First-principles data

## clean anatase-TiO₂(101) slab, F atom (bonded to C, and to Ti of the surface; one of 2 alike) of intact adsorbed hexafluorobutadiene, coverage 0.86 × 10¹⁴ cm⁻²
PBEsol ΔSCF on r2SCAN+rVV10 geometries results
remark: its lab check passed, but had no case like this; at best metastable, as a reacted form is lower
F 1s binding energy (referenced to the vacuum level of the adsorbate-free surface, calibrated to one measured line): 693.19 eV

## bilayer of GaSe-type Ga2SSe (Se-Ga-Ga-S from the bottom) on GaSe midway between AbbA BccB and AbbA CaaC stacking, stacking notation starts at the bottom, capitals mark anions, common in-plane lattice imposed on the layers
HSE06-D3(BJ) on r2SCAN+rVV10 geometries results
remark: not checked against measurements; sensitive to the layer spacing, which this method didn't relax
relative energy with respect to AbbA BccB stacking: 20.34 meV per unit cell

## amorphous In-Ga-Zn oxide (In:Ga:Zn = 5:1:6), In atom (with a share of the trapped electrons; neighbours O at 2.14, 2.27, 2.34 and 2.42 Å; nearest metal Zn at 2.84 Å; 1.57 Å from the defect) at an O vacancy with one H 2.5 Å away (charge -1; as H on metal; the missing O was bonded to 2 In and 2 Zn; the metals nearest to the vacant site are In at 1.6 Å, In at 1.9 Å, In at 2.5 Å, Zn at 2.5 Å and Zn at 2.8 Å)
HSE06 on r2SCAN geometries results
remark: such values missed their lab check, which had only other elements; a learned potential made the glass; it may ionize in a larger cell; metals trap two of the electrons, and in HSE06 such forms are almost never as stable as charge +1; includes a lasting rearrangement of the glass
QCC C_Q for In-115: -231 MHz
quadrupolar asymmetry parameter η_Q: 0.72

## amorphous Al2O3 with 7.2 OH per nm², C atom (bonded to 3 H and N; one of 10 alike) of intact adsorbed Ta(NMe2)5, coverage 0.45 per nm²
r2SCAN+rVV10 results
remark: one small patch, and a learned potential made the glass; the surface is metastable, as it has a lower form; partly dissociated, with a bond stretched by over 18%; at best metastable, as a reacted form is lower; a bond of the surface opens
C-H bond length (min): 1.09 Å
length of the longest carbon–hydrogen bond: 1.10 Å
internuclear distance of the carbon-nitrogen bond: 1.45 Å
height z (z = 0 at the top heavy atom of the adsorbate-free surface): 1.4 Å

## bare Co(0001), ordered monolayer of the phosphonic acid C18H39O3P (R-PO(OH)2 → RPO3* + H2, R = octadecyl), 3.17 molecules per nm², 1 per cell
BEEF-vdW on rev-vdW-DF2 geometries results
remark: this kind of calculation missed its lab check; such changes were mostly too negative
work function shift ΔΦ on coating: -1.25 eV

## Ti substituting for Si at the Σ5 (310)[001] symmetric tilt grain boundary in fluorite CoSi2, one solute atom per 0.89 nm²
PBEsol results
remark: not checked against measurements; the fracture surfaces are metastable
Rice-Wang strengthening energy per solute atom (positive = strengthening, negative = embrittling), solute left at its as-cleaved site: 0.50 eV

## interstitial metal atom, Fe, in a-SiN:H with hydrogen concentration of 20 at.%, midgap Fermi level
HSE06 on r2SCAN geometries results
remark: not checked against measurements; the glass is a bond-switching model; no lower charge was tried; the guest binds to a flaw of the glass in some cells
most stable charge state: 0.00 e

## a-GaZnO (Ga:Zn = 2:1), H atom (of a hydroxyl; nearest O at 0.968 and 2.49 Å; its O has Ga at 1.89 Å (which has 4 O), Zn at 2.07 Å (4 O)) at interstitial H (charge -1; as a hydroxyl; nearest metals Ga at 2.4 Å, Zn at 2.6 Å, Zn at 2.7 Å, Zn at 3.1 Å and Ga at 3.2 Å)
LAK on r2SCAN geometries results
remark: such values missed their lab check, which had only other elements; a learned potential made the glass; metals trap two of the electrons
²H quadrupolar coupling constant (C_Q): 0.294 MHz
quadrupolar asymmetry parameter η_Q: 0.04

## (2×1)-reconstructed Si₀.₅Ge₀.₅(100) surface with every dimer atom capped by a single Cl, after adsorbing 6.5 × 10¹⁴ O atoms/cm², A = 1.23 nm² per surface cell
RPBE//r2SCAN+rVV10 results
remark: a rebuilt layer, which a real surface needn't reach; one random arrangement of the alloy; r2SCAN+rVV10 missed its lab check on level shifts
modification-induced vacuum level shift, measured against the potential deep inside the slab: -0.59 eV

## HfZrO₄ (space group Pc), Sc-for-Hf substitution (Sc_Hf), polar orthorhombic phase, Hf and Zr in alternate (001) planes, charge 0, spin 1/2, about C1 symmetry, nucleus: Zr with 7 O at 2.02 to 2.27 Å, 2.27 Å from the atom with the most spin
DD-PBE0 on HSE06 geometries results
remark: a lower, rearranged state exists; the isotropic part is numerically unsure by about 3 MHz; the isotropic part lacks core polarization
⁹¹Zr Fermi contact term A_iso: 7.71 MHz

## Ni4 cluster on Ir(111), lowest-energy structure found, unreacted with the surface
RPBE results
remark: the same calculation in r2SCAN+rVV10 missed its lab check
energy gain per atom on clustering of isolated adatoms (positive if clustering is favorable): 0.19 eV
E_detach (one atom to an isolated adatom): 0.21 eV
formation energy per atom relative to the bulk metal: 0.43 eV
mean adsorption energy per atom relative to free atoms (positive = exothermic): 3.70 eV
ΔE of fission into supported clusters of size 2 and 2: 0.49 eV

## uncovered (111) face of rhodium, Cl atom (bonded to W) of intact adsorbed WCl5, coverage 1.01 × 10¹⁴ cm⁻²
r2SCAN ΔSCF on r2SCAN+rVV10 geometries results
remark: not checked against measurements; includes a rearrangement of the slab; may be in another magnetic state; at best metastable, as a reacted form is lower
Cl 2p3/2 BE shift, initial-state part (adsorbate-free surface WF added, reference: Cl bonded to H in gas-phase HCl): -0.63 eV

## a-InGaO (In:Ga = 1:5), O atom (bonded to 3 Ga at 1.83 to 2.00 Å), quenched structure 3, no defects
HSE06 on r2SCAN geometries results
remark: such values missed their lab check; a learned potential made the glass
C_Q(¹⁷O): 4.38 MHz

## one Cs adatom on free-standing monolayer h-BN with a four-atom hole (one N and its three neighbours) whose 6 rim atoms each carry one H
HSE06+rVV10 on r2SCAN+rVV10 geometries results
remark: the same calculation in r2SCAN+rVV10 missed its lab check
binding energy at the most stable site, relative to the free atom (positive = bound): 0.35 eV
energy at the penetration transition state, referenced to the free atom: 2.38 eV
energy change from an adatom on the pristine sheet to the most stable site: -0.07 eV
E_TS for penetration vs. adatom on the pristine sheet: 2.66 eV

## the gas-phase protolysis GeH4 + HN(CH3)2 → GeH3N(CH3)2 + H2
ωB97X-D3(BJ) results
entropy of reaction at 298 K and 1 bar: -21.7 J/(mol K)
reaction zero-point energy change ΔE_ZPE: -18.0 kJ mol⁻¹

## Ru impurity at the coincidence interface of (111)-oriented Cu and (110)-oriented W, 1 solute per 1.11 nm², 10:8 surface unit cell match, twist angle 5.3°, W strain -0.3% and -2.3%
r2SCAN results
remark: not checked against measurements; an idealized interface, with no sites tried inside the W
lowest segregation energy, referenced to a substitutional site in bulk Cu (negative values favour segregation): -1.02 eV

## NH₂/NH-terminated β-Si₃N₄(0001) (6.0 NH₂ nm⁻², 6.0 NH nm⁻²), reaction N-H* + Fe(iPr-amd)2 → N-Fe(iPr-amd)* + HiPr-amd (first ligand exchange; iPr-amd = N,N'-diisopropylacetamidinato), lateral cell area of 1.50 nm²
r2SCAN+rVV10 results
remark: this method missed its lab check on barriers
barrier height referenced to the adsorbed state: 0.59 eV
ΔE‡ measured from the infinitely separated reactants: -0.36 eV
E_a,rev (from an intermediate): 0.20 eV
overall energy barrier including desorption (largest rise from any state to a later one): 1.24 eV

## organosilicate glass (SiCOH) with one methyl group to three Si (modelled as Si30C10O55H30), reaction Si-CH3 + H2S → Si-SH + CH4 of one molecule with one Si-CH3 bond, at one 1.84 Å bond picked as typical, with the attacked Si bonded to 3 O and 1 C, and the leaving C to 3 H and 1 Si at angles of 107°, 113° and 114° to the bond
r2SCAN+rVV10 results
remark: barely checked against measurements; the glass is a bond-switching model; probably about 0.2 eV too low, to judge by coupled cluster on molecules
transition-state energy relative to the gas-phase molecule and pristine glass: 2.25 eV
E_act with respect to the molecule's most favorable state next to the bond: 2.67 eV

## amorphous In-Ga-Zn-O (In:Ga:Zn = 3:1:1), Zn atom (bonded to 5 O at 1.95 to 2.34 Å), quenched structure 6, no defects
r2SCAN results
remark: such values missed their lab check; a learned potential made the glass
⁶⁷Zn quadrupole coupling C_Q (eQV_zz/h): 21.7 MHz
quadrupolar asymmetry parameter η_Q: 0.61

## amorphous In-Ga-Zn oxide (In:Ga:Zn = 1:1:4), In atom (neighbours O at 2.13, 2.22, 2.22 and 2.25 Å; H at 1.95 Å; nearest metal Zn at 3.15 Å; 1.95 Å from the defect) at an O vacancy with one H 3.6 Å away (charge 0; as H on metal; the missing O was bonded to 2 In and 2 Zn; the metals nearest to the vacant site are In at 1.9 Å, In at 2.2 Å, Zn at 2.3 Å, Zn at 2.5 Å and In at 3.5 Å)
HSE06 on r2SCAN geometries results
remark: a learned potential made the glass; it may ionize in a larger cell; this form is never the stable one in HSE06
site-projected s spin magnetisation (PAW sphere): 0.040 electrons
spin-up minus spin-down p occupancy of the atom's PAW sphere: 0.045 electrons
d-projected spin population within the atomic PAW sphere: 0.009 electrons

## gaseous SiCl3(OMe), name: trichloro(methoxy)silane
binary-encounter-Bethe (BEB) theory on Hartree-Fock orbitals with an ωB97M-V threshold results
remark: not checked against measurements
total electron-impact ionization cross section at 12 eV: 0.0596 Å²

## AlN, S–O complex (S_N–O_N), charge 0, C1 symmetry, local vibrational mode: the only one, in a phonon gap
r2SCAN results
fractional contribution of the defect's oxygen atom to the kinetic energy of the mode: 0.34
squared amplitude of the normalised mass-weighted eigenvector on one Al atom at a distance of 1.78 Å from the defect O: 0.12
squared amplitude of the normalised mass-weighted eigenvector on one Al atom at a distance of 1.76 Å from the defect O: 0.07
mode KE fraction on one nearby N: 0.06
squared amplitude of the normalised mass-weighted eigenvector on one Al atom at a distance of 1.89 Å from the defect O: 0.03
tilt of the defect O atom's oscillation direction away from the c-axis: 66 degrees

## C (space group Fd3̄m), substitutional Pd atom (Pd_C), charge +1, spin 1/2, about C3v symmetry, nucleus: C with 4 C at 1.52 to 1.55 Å, 2.25 Å from the atom with the most spin, mean of 3 alike
r2SCAN on HSE06 geometries results
remark: in a test radical the isotropic part was over 25% off the all-electron value
¹³C isotropic hyperfine parameter a_iso: 40.8 MHz
dipolar ¹³C hyperfine coupling constant T (A∥ = a_iso + 2T): 4.38 MHz

## oxygen interstitial close to the amorphous SiO₂/amorphous InGaZnO₄ interface, z = 1.8 Å into a-SiO₂ (z = 0 at interface 1), nearest bonded atoms 2 Si at q = +2 and 2 Si at q = -2
HSE06 results
remark: one site in one model; the defect moves or rebonds away from this site
total spin moment in charge state +1: 1 μ_B
minimum bond length at the O atom (O–Si bond), charge state +1: 1.609 Å
IAO partial charge on O (charge state +1): -0.91 e
max. Hirshfeld spin per atom (O, q = +1): 0.69 μ_B

## [Ti(H₂PO₄)(H₂O)₅]2+ cation in aqueous media, octahedral, doublet, ligand bound by 1 phosphoryl O, protonated at phosphoryl O ×2; ligand, in any protonation state: phosphate
ωB97M-V/SMD//B3LYP-D4 with no outer waters results
WBI(Ti–O), ligand phosphoryl group: 0.71
smallest Wiberg bond order among the Ti–OH2 bonds: 0.33
maximum Ti–OH₂ Wiberg bond index: 0.41

## gaseous NiF(acac), name: (acetylacetonato)fluoronickel
binary-encounter-Bethe (BEB) theory on G0W0 levels//ωB97X-D3(BJ) results
remark: not checked against measurements
σ_max (total electron-impact ionization): 19.0 Å²
energy of the electron-impact ionisation cross-section maximum: 94 eV

## m-ZrO₂, Nb–C complex (Nb_Zr–C_O), charge 0, spin 1/2, on the O site with 4 Zr at a mean 2.21 Å, about C1 symmetry, nucleus: O with 3 Zr at 2.14 to 2.27 Å and 1 Nb at 2.33 Å, 2.63 Å from the atom with the most spin
HSE06 results
remark: this charge is never the stable one
¹⁷O isotropic hyperfine coupling constant: -15.7 MHz
anisotropic ¹⁷O hyperfine coupling constant b (A∥ = a + 2b): -4.69 MHz
¹⁷O NQCC: -1.54 MHz
electric field gradient asymmetry parameter: 0.38
local spin population from Voronoi analysis: 0.030 electrons
l = 0 projected spin population in the atom's PAW sphere: 0.002 electrons

## the reaction CH3CH2OH* → CH3CH2O* + H* on Ru(0001) precovered with 1.9 chd per nm², 1.59 nm² cell, chd: 1,3-cyclohexadiene
harmonic transition-state theory on optB88-vdW//rev-vdW-DF2 results
remark: the same calculation in rev-vdW-DF2 missed its lab check on clean surfaces' barriers; any barrier to entering the layer is left out
log10 of the reactive sticking coefficient at 300 °C, neglecting site blocking by the layer: -0.6

## atomic Cl adsorbed on Ru/Si-terminated CsCl-type RuSi(110) precovered with 12.3 O per nm², 0.97 nm² cell
r2SCAN+rVV10//rev-vdW-DF2 results
remark: the same calculation in rev-vdW-DF2 missed its lab check on clean surfaces; the surface itself rearranges; the layer rearranges into a higher form than its reference, and a lower one may exist; an adsorbed state may be short-lived; the layer has a lower arrangement that the search missed; the search may have missed a lower arrangement of the layer; may include a further rebuilding of the surface
adsorbate binding energy (negative = attractive): -3.53 eV

## the gas-phase protolysis MoI4 + (CH3)2NNH2 → Mo(CH3N(CH3)NH)I3 + HI
transition-state theory with Eckart tunneling on PBE0-D3(BJ)//ωB97X-D3(BJ) results
remark: the same calculation in ωB97M-V missed its lab check on rates; overstated, as the saddle lies below the reactants
decadic logarithm of the reaction rate constant in cm³ per molecule per second at 100 °C in the high-pressure limit: -14.9
decadic logarithm of the reaction rate constant in cm³ per molecule per second at 200 °C in the high-pressure limit: -15.0
decadic logarithm of the reaction rate constant in cm³ per molecule per second at 300 °C in the high-pressure limit: -15.1
decadic logarithm of the reaction rate constant in cm³ per molecule per second at 400 °C in the high-pressure limit: -15.1

## F-43m ZnTe containing 5.6×10²⁰ cm⁻³ of Cu_Zn defects (3.12% of Zn sites), periodic dopant array, charge state q = 0, cell fixed to the undoped r2SCAN+rVV10 lattice, no SOC
LAK on r2SCAN geometries results
remark: not checked against measurements
root-mean-square matrix element for hole scattering by dopants, multiplied by the cell volume, at wavevector transfer 0.52 Å⁻¹ and 0.21 eV from the band edge: 120 eV Å³

## otherwise H-passivated Si(001)-(2×1) surface, band of the bend of SiH bonded to Ge and two Si (2 modes per cell) at the reacting site after the step Ge2H6(g) → Ge2H5* + H* (at the two atoms of one dimer (bare Si and bare Ge)), A_cell = 2.4 nm²
PBEsol results
remark: the product may have lower forms
harmonic freq. (intensity-weighted avg.): 590 1/cm